{"formula": "MoO(C6H6)* fragmentation step giving MoO* + C6H6* on an Mo(111) slab", "xc": "RPBE//rev-vdW-DF2", "remark": "no saddle, as the path falls straight to the products", "ΔE_max of the proposed path vs. adsorbed reactant [eV]": 0.64}